Relaxed structures from a DFT study of these cases:
- the reaction Zr(OiPr)2* + iPrOH(g) → Zr(OiPr)3* + H* (on O) at a top Zr atom (originally bonded to 6 O) on bare monoclinic ZrO2(-111)
- a top Zr atom (originally bonded to 6 O) carrying 2 OiPr (the surface has 2 H on its O atoms) on bare monoclinic ZrO2(-111)
- a top Zr atom (originally bonded to 6 O) carrying 3 OiPr (the surface has 3 H on its O atoms) on bare monoclinic ZrO2(-111)

They can include metastable forms and reference structures, such as a clean host or a free molecule. Learned potentials proposed many of the starting structures, and made any amorphous part.

A slab (C9H24O75Zr36), relaxed in r2SCAN+rVV10 with the first 36 atoms held:
144
Lattice="11.9703 0 0 -4.9808 11.1149 0 0 0 27.5" pbc="T T F"
O 8.003 3.232 6
O 2.352 6.937 6
O -3.298 10.642 6
O 10.682 0.442 6.446
O 5.031 4.147 6.446
O -0.619 7.852 6.446
O 4.436 0.532 6.537
O -1.214 4.237 6.537
O 5.106 7.942 6.537
O 8.232 0.659 6.926
Zr 9.528 2.347 6.899
O 2.582 4.364 6.926
Zr 3.877 6.052 6.899
O -3.069 8.069 6.926
Zr -1.773 9.757 6.899
O 1.8 2.027 7.142
O 8.12 5.732 7.142
O 2.47 9.437 7.142
Zr 3.832 2.599 7.155
Zr -1.819 6.304 7.155
Zr 4.501 10.009 7.155
Zr 6.307 0.128 7.431
Zr 0.589 0.353 7.428
Zr 0.657 3.833 7.431
Zr 6.909 4.058 7.428
Zr 6.976 7.538 7.431
Zr 1.258 7.763 7.428
O 5.876 2.143 7.948
O 0.226 5.848 7.948
O 6.546 9.553 7.948
O -0.562 2.257 8.149
O 5.758 5.962 8.149
O 0.108 9.667 8.149
O 8.593 3.098 8.498
O 2.943 6.803 8.498
O -2.708 10.508 8.498
O 3.767 2.954 9.14
O -1.856 6.68 9.137
O 4.439 10.387 9.147
O 6.7 0.199 9.516
O 1.05 3.92 9.508
O 7.362 7.64 9.51
O 0.248 0.313 9.72
O 0.921 7.72 9.737
O 6.552 4.008 9.761
Zr 5.57 2.064 10.06
Zr -0.122 5.764 10.068
Zr 6.19 9.491 10.055
O 4.257 0.473 10.212
O -1.407 4.176 10.179
O 4.918 7.873 10.177
Zr -0.286 2.293 10.258
Zr 6.059 6.003 10.294
Zr 0.392 9.705 10.285
Zr 2.975 7.294 10.483
Zr -2.685 11.03 10.495
O 9.759 1.728 10.635
Zr 8.603 3.612 10.562
O 4.092 5.423 10.625
O -1.555 9.148 10.604
Zr -2.847 7.549 10.736
Zr 8.461 0.154 10.814
Zr 2.797 3.826 10.757
O 8.122 5.63 11.033
O 1.744 1.9 11.112
O 2.456 9.292 11.089
O 7.295 1.952 11.302
O 1.648 5.685 11.31
O -3.995 9.427 11.278
O 4.518 2.905 11.665
O -1.067 6.63 11.699
O 5.206 10.302 11.684
O -0.194 2.893 12.279
O 6.116 6.539 12.303
O 0.428 10.174 12.339
O 8.79 3.699 12.643
O 3.277 7.366 12.619
O -2.341 11.072 12.636
H -1.049 3.085 12.698
O -3.178 7.516 12.811
O 8.066 0.017 12.941
O 2.459 3.782 12.895
Zr 2.212 9.186 13.249
Zr 1.399 1.873 13.373
Zr 7.842 5.538 13.367
Zr 2.106 5.803 13.378
Zr -3.603 9.489 13.354
Zr 7.728 2.142 13.502
O 0.271 0.175 13.556
Zr 4.529 3.297 13.637
O 6.47 3.9 13.562
Zr -1.173 7.047 13.688
O 0.941 7.623 13.698
Zr 5.203 10.625 13.725
O 5.733 1.494 13.835
Zr -0.588 11.028 13.816
O 9.781 1.553 13.857
Zr 5.196 7.21 13.922
O 6.493 8.922 13.933
O 0.294 5.392 14.31
O 3.929 5.4 14.269
O -1.719 9.12 14.294
O 3.268 1.742 14.368
O -2.394 5.731 14.443
O 3.967 9.052 14.372
H 0.094 4.458 14.527
O 6.668 6.314 14.833
O 0.289 2.65 14.896
O 0.996 10.073 14.945
H 0.717 9.312 15.465
O 8.256 2.594 15.564
Zr 10.482 2.201 15.656
O 10.576 0.165 15.93
H 6.148 4.305 16.001
H 5.495 2.619 16.097
H -4.146 9.637 16.161
H 1.157 0.228 16.594
C 6.128 3.377 16.575
H 5.665 8.598 16.605
C 7.53 2.824 16.788
C -4.32 10.421 16.905
H 6.99 0.749 16.981
H -0.712 5.57 17.025
C 6.157 10.635 17.091
H 8.1 3.572 17.348
O -1.333 3.041 17.416
C 5.424 9.338 17.37
H 4.345 9.498 17.382
C 7.496 1.521 17.57
H 5.684 3.59 17.55
H -2.393 5.488 17.554
H 8.507 1.175 17.799
H -3.867 10.082 17.839
H 10.984 0.207 17.935
C -1.357 5.385 17.887
H 5.736 8.935 18.336
C -1.108 3.988 18.434
H 6.964 1.648 18.516
H -1.155 6.142 18.648
H -0.051 3.909 18.728
H 8.941 3.783 19.404
C 10 3.675 19.647
H 10.173 2.652 19.985
H -1.736 4.354 20.47

A slab (C9H24O75Zr36), relaxed in r2SCAN+rVV10 with the first 36 atoms held:
144
Lattice="11.9703 0 0 -4.9808 11.1149 0 0 0 27.5" pbc="T T F"
O 8.003 3.232 6
O 2.352 6.937 6
O -3.298 10.642 6
O 10.682 0.442 6.446
O 5.031 4.147 6.446
O -0.619 7.852 6.446
O 4.436 0.532 6.537
O -1.214 4.237 6.537
O 5.106 7.942 6.537
O 8.232 0.659 6.926
Zr 9.528 2.347 6.899
O 2.582 4.364 6.926
Zr 3.877 6.052 6.899
O -3.069 8.069 6.926
Zr -1.773 9.757 6.899
O 1.8 2.027 7.142
O 8.12 5.732 7.142
O 2.47 9.437 7.142
Zr 3.832 2.599 7.155
Zr -1.819 6.304 7.155
Zr 4.501 10.009 7.155
Zr 6.307 0.128 7.431
Zr 0.589 0.353 7.428
Zr 0.657 3.833 7.431
Zr 6.909 4.058 7.428
Zr 6.976 7.538 7.431
Zr 1.258 7.763 7.428
O 5.876 2.143 7.948
O 0.226 5.848 7.948
O 6.546 9.553 7.948
O -0.562 2.257 8.149
O 5.758 5.962 8.149
O 0.108 9.667 8.149
O 8.593 3.098 8.498
O 2.943 6.803 8.498
O -2.708 10.508 8.498
O 3.767 2.949 9.143
O -1.857 6.677 9.136
O 4.436 10.384 9.146
O 6.701 0.202 9.519
O 1.049 3.919 9.509
O 7.361 7.637 9.51
O 0.247 0.315 9.718
O 0.92 7.718 9.738
O 6.553 4.005 9.761
Zr 5.574 2.063 10.062
Zr -0.123 5.764 10.067
Zr 6.186 9.492 10.054
O 4.258 0.474 10.216
O -1.408 4.175 10.185
O 4.919 7.871 10.183
Zr -0.288 2.292 10.259
Zr 6.059 6.001 10.293
Zr 0.391 9.705 10.284
Zr 2.974 7.292 10.482
Zr -2.686 11.032 10.494
O 9.757 1.728 10.635
Zr 8.602 3.608 10.563
O 4.089 5.42 10.616
O -1.555 9.148 10.601
Zr -2.848 7.55 10.733
Zr 8.459 0.154 10.821
Zr 2.796 3.825 10.757
O 8.123 5.626 11.036
O 1.741 1.901 11.116
O 2.455 9.29 11.088
O 7.295 1.953 11.318
O 1.646 5.681 11.31
O -3.994 9.43 11.273
O 4.528 2.914 11.669
O -1.066 6.633 11.696
O 5.205 10.305 11.678
O -0.203 2.879 12.287
O 6.106 6.51 12.305
O 0.424 10.168 12.339
O 8.786 3.692 12.65
O 3.272 7.358 12.616
O -2.34 11.074 12.635
H -1.056 3.078 12.708
O -3.181 7.517 12.804
O 8.062 0.012 12.944
O 2.457 3.778 12.895
Zr 2.207 9.182 13.246
Zr -3.604 9.49 13.346
Zr 1.394 1.873 13.379
Zr 7.841 5.537 13.368
Zr 2.102 5.798 13.377
Zr 7.741 2.146 13.528
O 0.272 0.175 13.559
Zr 4.531 3.289 13.638
O 6.48 3.895 13.625
Zr -1.174 7.051 13.684
O 0.94 7.62 13.701
Zr 5.197 10.608 13.729
O 5.739 1.492 13.832
Zr -0.588 11.026 13.816
O 9.771 1.524 13.895
Zr 5.188 7.203 13.92
O 6.492 8.912 13.904
O 0.283 5.387 14.295
O 3.926 5.394 14.272
O -1.722 9.121 14.292
O 3.271 1.742 14.37
O -2.398 5.742 14.442
O 3.963 9.035 14.367
H 0.076 4.455 14.509
O 6.67 6.327 14.83
O 0.284 2.656 14.907
O 0.997 10.073 14.942
H 0.721 9.316 15.47
O 8.355 2.686 15.607
Zr 10.503 2.153 15.695
O 10.564 0.091 15.904
H 5.811 3.836 16.07
H -3.96 9.88 16.167
H 5.859 2.054 16.322
H 6.012 8.482 16.444
H 7.758 5.244 16.501
C 6.176 3.024 16.709
H 1.065 0.445 16.76
C 7.69 3.108 16.824
C -4.298 10.556 16.959
H 4.512 9.151 17.135
C 6.155 10.549 17.052
C 8.125 4.508 17.217
C 5.6 9.146 17.207
H 9.211 4.58 17.273
H 8.009 2.4 17.601
O 10.806 2.533 17.59
H 5.732 3.162 17.697
H 10.839 0.031 17.922
H -3.86 10.195 17.893
H 0.69 4.277 18.158
H 7.717 4.752 18.202
H 5.89 8.746 18.181
H -0.848 4.948 18.725
C -0.704 2.804 18.889
C -0.084 4.193 18.923
H 0.079 2.066 19.124
H 9.346 3.374 19.683
H 9.708 1.648 19.84
C 10.136 2.651 19.894
H 0.362 4.399 19.898
H 10.497 2.818 20.911

A slab (C9H24O75Zr36), relaxed in r2SCAN+rVV10 with the first 36 atoms held:
144
Lattice="11.9703 0 0 -4.9808 11.1149 0 0 0 27.5" pbc="T T F"
O 8.003 3.232 6
O 2.352 6.937 6
O -3.298 10.642 6
O 10.682 0.442 6.446
O 5.031 4.147 6.446
O -0.619 7.852 6.446
O 4.436 0.532 6.537
O -1.214 4.237 6.537
O 5.106 7.942 6.537
O 8.232 0.659 6.926
Zr 9.528 2.347 6.899
O 2.582 4.364 6.926
Zr 3.877 6.052 6.899
O -3.069 8.069 6.926
Zr -1.773 9.757 6.899
O 1.8 2.027 7.142
O 8.12 5.732 7.142
O 2.47 9.437 7.142
Zr 3.832 2.599 7.155
Zr -1.819 6.304 7.155
Zr 4.501 10.009 7.155
Zr 6.307 0.128 7.431
Zr 0.589 0.353 7.428
Zr 0.657 3.833 7.431
Zr 6.909 4.058 7.428
Zr 6.976 7.538 7.431
Zr 1.258 7.763 7.428
O 5.876 2.143 7.948
O 0.226 5.848 7.948
O 6.546 9.553 7.948
O -0.562 2.257 8.149
O 5.758 5.962 8.149
O 0.108 9.667 8.149
O 8.593 3.098 8.498
O 2.943 6.803 8.498
O -2.708 10.508 8.498
O 3.771 2.957 9.142
O -1.866 6.666 9.134
O 4.437 10.38 9.148
O 6.705 0.203 9.517
O 1.049 3.921 9.506
O 7.353 7.631 9.512
O 0.241 0.309 9.721
O 0.918 7.717 9.741
O 6.554 4.011 9.75
Zr 5.568 2.066 10.061
Zr -0.126 5.759 10.066
Zr 6.19 9.489 10.055
O 4.258 0.475 10.206
O -1.406 4.167 10.195
O 4.916 7.867 10.207
Zr -0.275 2.291 10.264
Zr 6.044 6.002 10.294
Zr 0.395 9.711 10.282
Zr 8.605 3.594 10.541
Zr 2.962 7.281 10.491
Zr -2.687 11.032 10.494
O 9.763 1.724 10.629
O 4.083 5.424 10.608
O -1.55 9.149 10.601
Zr -2.841 7.561 10.731
Zr 8.463 0.155 10.817
Zr 2.794 3.824 10.77
O 8.102 5.619 11.044
O 1.764 1.895 11.08
O 2.457 9.293 11.085
O 7.306 1.965 11.3
O 1.627 5.677 11.316
O -3.991 9.423 11.267
O 4.545 2.929 11.667
O -1.088 6.63 11.682
O 5.202 10.286 11.688
O -0.142 2.883 12.286
O 0.438 10.207 12.326
O 6.074 6.488 12.351
O 8.808 3.714 12.64
O 3.25 7.352 12.623
O -2.344 11.077 12.636
H -0.943 3.21 12.721
O -3.206 7.496 12.786
O 8.081 0.034 12.947
O 2.486 3.764 12.9
Zr 2.197 9.206 13.233
Zr 7.881 5.489 13.28
Zr 1.435 1.845 13.381
Zr 1.946 5.765 13.414
Zr -3.601 9.458 13.352
O 0.264 0.125 13.507
Zr 7.74 2.139 13.522
Zr 4.536 3.31 13.642
O 6.487 3.935 13.609
Zr -1.136 6.967 13.694
O 0.926 7.708 13.704
Zr 5.231 10.632 13.726
O 5.753 1.51 13.817
O 9.813 1.563 13.842
Zr -0.59 11.029 13.817
Zr 5.033 7.222 13.863
O 6.49 8.853 13.979
O 0.166 5.407 14.103
O 3.911 5.434 14.304
O 3.97 9.037 14.349
O -1.729 9.133 14.289
O 3.311 1.737 14.367
O -2.538 5.79 14.508
O 1.003 10.106 14.949
O 0.419 2.447 14.974
O 6.628 6.294 14.971
H 0.714 9.324 15.433
H 7.204 6.835 15.52
Zr 10.556 2.229 15.62
O 8.261 2.555 15.562
O 10.56 0.18 15.919
H 6.102 4.2 16.037
H 5.517 2.495 16.13
H -4.181 9.649 16.171
H 1.137 0.232 16.603
C 6.127 3.271 16.608
H 5.562 8.652 16.602
C 7.554 2.774 16.794
C -4.351 10.432 16.917
H 7.089 0.686 17.021
H -0.674 5.572 16.958
C 6.128 10.666 17.09
H 8.111 3.546 17.336
O -1.308 3.065 17.387
C 5.372 9.387 17.387
H 4.298 9.573 17.43
H -2.344 5.517 17.521
C 7.579 1.48 17.593
H 5.689 3.464 17.589
H 8.606 1.174 17.805
C -1.303 5.411 17.836
H 10.962 0.252 17.924
H -3.907 10.092 17.855
H 5.7 8.967 18.34
C -1.062 4.015 18.394
H 7.06 1.602 18.547
H -1.079 6.174 18.585
H -0.002 3.93 18.679
H 8.994 3.834 19.382
C 10.055 3.721 19.618
H 10.223 2.7 19.963
H -1.67 4.406 20.433

A slab (C9H24O75Zr36), relaxed in r2SCAN+rVV10 with the first 36 atoms held:
144
Lattice="11.9703 0 0 -4.9808 11.1149 0 0 0 27.5" pbc="T T F"
O 8.003 3.232 6
O 2.352 6.937 6
O -3.298 10.642 6
O 10.682 0.442 6.446
O 5.031 4.147 6.446
O -0.619 7.852 6.446
O 4.436 0.532 6.537
O -1.214 4.237 6.537
O 5.106 7.942 6.537
O 8.232 0.659 6.926
Zr 9.528 2.347 6.899
O 2.582 4.364 6.926
Zr 3.877 6.052 6.899
O -3.069 8.069 6.926
Zr -1.773 9.757 6.899
O 1.8 2.027 7.142
O 8.12 5.732 7.142
O 2.47 9.437 7.142
Zr 3.832 2.599 7.155
Zr -1.819 6.304 7.155
Zr 4.501 10.009 7.155
Zr 6.307 0.128 7.431
Zr 0.589 0.353 7.428
Zr 0.657 3.833 7.431
Zr 6.909 4.058 7.428
Zr 6.976 7.538 7.431
Zr 1.258 7.763 7.428
O 5.876 2.143 7.948
O 0.226 5.848 7.948
O 6.546 9.553 7.948
O -0.562 2.257 8.149
O 5.758 5.962 8.149
O 0.108 9.667 8.149
O 8.593 3.098 8.498
O 2.943 6.803 8.498
O -2.708 10.508 8.498
O 3.768 2.95 9.139
O -1.863 6.661 9.135
O 4.439 10.381 9.149
O 6.702 0.202 9.513
O 1.041 3.91 9.515
O 7.357 7.64 9.508
O 0.251 0.316 9.721
O 0.919 7.718 9.74
O 6.55 4.003 9.759
Zr 6.193 9.491 10.049
Zr 5.567 2.063 10.057
Zr -0.125 5.769 10.067
O 4.263 0.473 10.213
O -1.395 4.164 10.234
O 4.923 7.879 10.203
Zr -0.295 2.287 10.27
Zr 6.058 6 10.292
Zr 0.406 9.701 10.291
Zr 2.97 7.318 10.506
Zr -2.667 11.007 10.478
O 9.747 1.729 10.638
Zr 8.599 3.609 10.565
O 4.086 5.428 10.604
O -1.556 9.141 10.592
Zr 2.807 3.844 10.744
Zr -2.852 7.539 10.735
Zr 8.448 0.133 10.822
O 8.115 5.627 11.021
O 1.779 1.888 11.094
O 2.452 9.307 11.099
O 7.28 1.942 11.31
O 1.643 5.677 11.295
O -3.993 9.427 11.273
O 4.535 2.942 11.667
O -1.085 6.634 11.688
O 5.231 10.329 11.681
O 6.078 6.465 12.317
O 0.398 10.16 12.33
O -0.214 2.672 12.362
O 3.264 7.331 12.627
O -2.365 11.084 12.639
O 8.709 3.698 12.655
H -1.067 2.57 12.831
O -3.212 7.496 12.799
O 2.416 3.745 12.881
O 8.106 0.04 12.952
Zr 1.521 1.737 13.259
Zr -3.61 9.476 13.347
Zr 7.801 5.543 13.402
Zr 2.076 5.793 13.354
Zr 2.103 9.229 13.383
Zr 7.695 2.133 13.484
Zr 4.51 3.294 13.643
O 0.287 0.162 13.694
Zr -1.203 7.045 13.686
O 0.908 7.554 13.669
Zr 5.196 10.59 13.708
O 5.709 1.527 13.812
O 6.461 3.89 13.75
O 9.839 1.6 13.892
Zr 5.141 7.199 13.911
O 6.46 8.902 13.861
Zr -0.491 10.957 13.919
H -0.131 4.419 14.222
O 0.206 5.324 14.2
O 3.884 5.371 14.286
O -1.773 9.084 14.281
O 3.255 1.755 14.422
O 3.968 9.049 14.368
O -2.436 5.734 14.466
O 6.632 6.355 14.849
O 1.006 10.074 14.837
O 0.307 2.565 15.05
O 8.182 2.38 15.633
H 0.849 3 15.717
Zr 10.292 2.072 15.775
O 10.435 0.081 16.012
H 6.216 2.424 16.181
H -4.224 9.693 16.258
H 7.124 4.713 16.471
H 5.673 8.463 16.555
C 7.19 2.559 16.667
H -0.337 5.408 16.824
H 0.957 0.239 16.864
C -4.487 10.384 17.062
H 7.306 0.478 17.221
C 7.276 3.956 17.242
H 4.223 9.238 17.235
C 5.974 10.502 17.171
C 5.306 9.151 17.32
O -1.23 2.983 17.445
H -1.919 5.568 17.582
C 7.369 1.458 17.698
H 8.255 4.106 17.701
C -0.87 5.335 17.774
H 10.705 0.008 18.042
H 6.512 4.089 18.012
H -4.072 9.982 17.988
H 8.339 1.56 18.197
H 5.557 8.726 18.294
C -0.733 3.939 18.361
H 6.594 1.522 18.466
H 0.335 3.719 18.512
H -0.463 6.082 18.46
H 9.463 4.015 19.586
C -1.446 3.788 19.694
H 10.624 2.767 20.067
H -1.022 4.469 20.434

A slab (C9H24O75Zr36), relaxed in r2SCAN+rVV10 with the first 36 atoms held:
144
Lattice="11.9703 0 0 -4.9808 11.1149 0 0 0 27.5" pbc="T T F"
O 8.003 3.232 6
O 2.352 6.937 6
O -3.298 10.642 6
O 10.682 0.442 6.446
O 5.031 4.147 6.446
O -0.619 7.852 6.446
O 4.436 0.532 6.537
O -1.214 4.237 6.537
O 5.106 7.942 6.537
O 8.232 0.659 6.926
Zr 9.528 2.347 6.899
O 2.582 4.364 6.926
Zr 3.877 6.052 6.899
O -3.069 8.069 6.926
Zr -1.773 9.757 6.899
O 1.8 2.027 7.142
O 8.12 5.732 7.142
O 2.47 9.437 7.142
Zr 3.832 2.599 7.155
Zr -1.819 6.304 7.155
Zr 4.501 10.009 7.155
Zr 6.307 0.128 7.431
Zr 0.589 0.353 7.428
Zr 0.657 3.833 7.431
Zr 6.909 4.058 7.428
Zr 6.976 7.538 7.431
Zr 1.258 7.763 7.428
O 5.876 2.143 7.948
O 0.226 5.848 7.948
O 6.546 9.553 7.948
O -0.562 2.257 8.149
O 5.758 5.962 8.149
O 0.108 9.667 8.149
O 8.593 3.098 8.498
O 2.943 6.803 8.498
O -2.708 10.508 8.498
O 3.765 2.971 9.131
O -1.878 6.655 9.128
O 4.447 10.386 9.138
O 6.7 0.218 9.511
O 1.047 3.91 9.512
O 7.358 7.625 9.511
O 0.25 0.32 9.719
O 6.558 4.017 9.746
O 0.907 7.719 9.737
Zr 5.558 2.081 10.044
Zr 6.201 9.475 10.035
Zr -0.096 5.773 10.06
O 4.249 0.471 10.153
O -1.376 4.157 10.224
O 4.913 7.879 10.191
Zr -0.278 2.296 10.27
Zr 6.026 6.015 10.33
Zr 0.4 9.714 10.279
Zr 8.621 3.595 10.532
Zr 2.946 7.3 10.515
Zr -2.671 11.028 10.495
O 9.771 1.723 10.633
O 4.092 5.422 10.609
O -1.551 9.145 10.618
Zr -2.85 7.558 10.721
Zr 8.439 0.146 10.782
Zr 2.787 3.862 10.774
O 1.733 1.907 11.106
O 8.092 5.598 11.07
O 2.46 9.309 11.062
O 7.333 1.995 11.281
O 1.64 5.685 11.31
O -4.001 9.417 11.273
O 4.475 2.854 11.625
O -1.132 6.624 11.624
O 5.247 10.337 11.653
O 0.469 10.307 12.28
O 6.075 6.576 12.367
O -0.317 2.668 12.479
O 3.294 7.347 12.609
O -2.349 11.069 12.627
O 8.992 3.716 12.686
H 10.905 2.091 12.78
O -3.203 7.483 12.805
O 8.132 0.077 12.882
O 2.408 3.748 12.895
O 6.502 3.919 13.242
Zr 7.789 5.486 13.241
Zr 1.562 1.77 13.309
Zr 2.136 9.251 13.321
O 0.848 7.616 13.374
Zr -3.612 9.457 13.355
Zr 7.778 2.123 13.476
Zr 2.032 5.805 13.531
O 0.294 0.149 13.613
Zr 4.569 3.29 13.572
Zr -1.132 7.065 13.585
Zr 5.25 10.675 13.62
O 5.853 1.56 13.945
Zr 4.931 7.244 13.949
Zr -0.455 10.974 13.895
O 9.876 1.564 14.037
O 4.137 5.237 14.013
O 0.072 5.274 14.003
O 6.49 8.889 14.027
O -1.732 9.087 14.243
O 3.363 1.691 14.34
O -2.417 5.639 14.34
O 4.004 9.174 14.311
Zr -1.407 3.745 14.475
O 1.028 10.006 14.795
O 6.639 6.282 14.946
O 0.527 2.591 14.997
O 8.331 3.266 15.182
O 2.856 6.867 15.217
H 7.161 6.867 15.505
H 2.394 7.593 15.654
H 1.956 0.477 16.113
H 7.512 0.809 16.082
H 5.798 2.687 16.206
H 3.009 2.787 16.349
H -0.864 6.27 16.35
H 0.21 0.295 16.389
C 0.885 2.356 16.375
H 1.969 4.224 16.437
O -1.277 4.268 16.371
H 6.333 4.375 16.442
C 7.927 2.913 16.508
H 9.173 1.145 16.637
C 1.095 0.875 16.658
H 8.62 5.802 16.667
C 8.123 1.421 16.759
C 2.092 3.192 16.775
C 6.486 3.341 16.754
H 0.035 2.693 16.971
C -1.253 5.501 17.048
H 8.583 3.461 17.188
C -2.647 5.927 17.489
H 1.287 0.731 17.724
H 7.817 1.165 17.776
H 6.237 3.251 17.814
H -2.641 6.973 17.807
H 2.196 3.207 17.862
H 0.719 5.238 17.908
C -0.301 5.436 18.232
H 8.983 5.32 18.332
H -0.311 6.382 18.78
H -0.613 4.641 18.913

A slab (C9H24O75Zr36), relaxed in r2SCAN+rVV10 with the first 36 atoms held:
144
Lattice="11.9703 0 0 -4.9808 11.1149 0 0 0 27.5" pbc="T T F"
O 8.003 3.232 6
O 2.352 6.937 6
O -3.298 10.642 6
O 10.682 0.442 6.446
O 5.031 4.147 6.446
O -0.619 7.852 6.446
O 4.436 0.532 6.537
O -1.214 4.237 6.537
O 5.106 7.942 6.537
O 8.232 0.659 6.926
Zr 9.528 2.347 6.899
O 2.582 4.364 6.926
Zr 3.877 6.052 6.899
O -3.069 8.069 6.926
Zr -1.773 9.757 6.899
O 1.8 2.027 7.142
O 8.12 5.732 7.142
O 2.47 9.437 7.142
Zr 3.832 2.599 7.155
Zr -1.819 6.304 7.155
Zr 4.501 10.009 7.155
Zr 6.307 0.128 7.431
Zr 0.589 0.353 7.428
Zr 0.657 3.833 7.431
Zr 6.909 4.058 7.428
Zr 6.976 7.538 7.431
Zr 1.258 7.763 7.428
O 5.876 2.143 7.948
O 0.226 5.848 7.948
O 6.546 9.553 7.948
O -0.562 2.257 8.149
O 5.758 5.962 8.149
O 0.108 9.667 8.149
O 8.593 3.098 8.498
O 2.943 6.803 8.498
O -2.708 10.508 8.498
O 3.765 2.972 9.131
O -1.878 6.655 9.127
O 4.447 10.386 9.138
O 6.7 0.218 9.511
O 1.047 3.91 9.512
O 7.358 7.625 9.511
O 0.25 0.32 9.719
O 6.558 4.016 9.746
O 0.907 7.719 9.737
Zr 5.559 2.081 10.044
Zr 6.201 9.475 10.035
Zr -0.096 5.773 10.06
O 4.249 0.471 10.152
O -1.376 4.157 10.224
O 4.913 7.879 10.19
Zr -0.279 2.296 10.27
Zr 6.026 6.015 10.329
Zr 0.399 9.714 10.279
Zr 8.621 3.595 10.531
Zr 2.946 7.3 10.515
Zr -2.671 11.029 10.495
O 9.771 1.723 10.633
O 4.092 5.422 10.609
O -1.551 9.145 10.618
Zr -2.85 7.558 10.72
Zr 8.439 0.145 10.782
Zr 2.787 3.862 10.773
O 1.732 1.907 11.106
O 8.092 5.597 11.07
O 2.46 9.309 11.062
O 7.333 1.996 11.282
O 1.64 5.685 11.309
O -4.001 9.417 11.273
O 4.475 2.854 11.626
O -1.132 6.625 11.623
O 5.246 10.336 11.653
O 0.47 10.309 12.28
O 6.076 6.576 12.367
O -0.317 2.669 12.48
O 3.294 7.345 12.609
O -2.348 11.07 12.627
O 8.993 3.716 12.686
H 10.906 2.09 12.781
O -3.203 7.483 12.804
O 8.131 0.077 12.882
O 2.408 3.748 12.896
O 6.502 3.919 13.241
Zr 7.789 5.486 13.24
Zr 1.562 1.771 13.309
Zr 2.135 9.252 13.322
O 0.849 7.616 13.371
Zr -3.613 9.457 13.354
Zr 7.779 2.123 13.476
Zr 2.032 5.805 13.531
O 0.293 0.149 13.606
Zr 4.57 3.289 13.573
Zr -1.132 7.066 13.584
Zr 5.249 10.675 13.62
O 5.853 1.561 13.946
Zr 4.931 7.243 13.949
Zr -0.455 10.975 13.894
O 9.874 1.564 14.038
O 4.138 5.237 14.015
O 0.072 5.273 13.999
O 6.49 8.889 14.027
O -1.732 9.086 14.242
O 3.363 1.691 14.341
O -2.416 5.64 14.337
O 4.003 9.173 14.311
Zr -1.407 3.747 14.474
O 1.027 10.005 14.795
O 6.64 6.283 14.945
O 0.525 2.586 14.999
O 8.333 3.271 15.18
O 2.851 6.865 15.218
H 7.163 6.869 15.503
H 2.387 7.591 15.652
H 1.937 0.457 16.103
H 7.521 0.82 16.097
H 5.801 2.689 16.202
H -0.856 6.283 16.322
H 0.19 0.28 16.374
C 0.874 2.339 16.376
H 3.003 2.752 16.371
H 1.975 4.198 16.448
O -1.269 4.281 16.369
H 6.326 4.382 16.434
C 7.928 2.927 16.508
C 1.076 0.855 16.649
H 9.181 1.167 16.649
C 6.484 3.349 16.749
H 8.634 5.828 16.666
C 8.131 1.439 16.77
C 2.084 3.165 16.788
H 0.023 2.676 16.971
C -1.237 5.52 17.032
H 8.579 3.484 17.185
C -2.627 5.953 17.483
H 1.266 0.699 17.714
H 7.826 1.188 17.789
H 6.234 3.261 17.809
H -2.615 7 17.799
H 2.178 3.18 17.877
H 0.745 5.273 17.871
C -0.271 5.47 18.206
H 9.008 5.348 18.329
H -0.279 6.421 18.744
H -0.572 4.679 18.898
